Simulation summary

PBEsol predicts that GaN: the GaN(10−10) surface with 2 Cl and 1 H added, structure 54b3a6 has a ΔE vs. initial structure of 0.00 eV. PBEsol predicts that Si: silicon with 1 Ni, 1 P and 2 H added, and 2 Si removed, structure ccda9c has a ΔE vs. initial structure of -0.35 eV. r2SCAN predicts that HfO2: polar orthorhombic HfO2 with 5 H added, in charge state +1, structure d65b38 has a ΔE vs. initial structure of -0.72 eV. PBEsol gives WS2: monolayer WS2 with 1 S and 3 H added, structure e335e4 a ΔE vs. initial structure of -1.77 eV. PBEsol predicts that SiC: 4H-SiC with 2 Cl and 1 H added, in charge state +2, structure 711f65 has a ΔE vs. initial structure of -1.19 eV. PBEsol predicts that Al2O3: α-Al2O3 with 1 Al, 1 F and 2 N added, and 3 O removed, in charge state +2, structure 791a90 has a ΔE vs. initial structure of -2.52 eV. PBEsol predicts that In2O3: In2O3 with 2 Sn added and 3 In removed, in charge state −1, structure fdb4d9 has a ΔE vs. initial structure of -0.27 eV. PBEsol gives SiO2: α-quartz with 1 N added and 2 O removed, in charge state +1, structure 03a993 a ΔE vs. initial structure of 2.84 eV. PBEsol gives Ge: germanium with 2 O and 1 Si added, structure 1ca9a8 a ΔE vs. initial structure of 0.39 eV.